Computed values

r2SCAN run on Hf7Sn8SiO32 (Fmmm), (010) surface finished: surface energy γ = 1.23 J m⁻²
r2SCAN run on Ac (Fm-3m) finished: atomic volume = 46.2 Å3/atom
r2SCAN run on Ta13W3 (Pm-3m) finished: atomic volume = 17.6 Å3/atom
r²SCAN+rVV10 run on MgGeF6 (R-3) finished: degree of elongation of the equilibrium particle shape = 1.064, flatness of the equilibrium crystal habit = 1, Wulff area ratio A_{hkl}/A_total for the dominant form = 97 %, average surface energy γ_avg of the Wulff particle = 0.60 J m⁻², energy of formation for a particle 5 nanometres in size = -3.118 eV/atom, Wulff shape sphericity Ψ = 0.82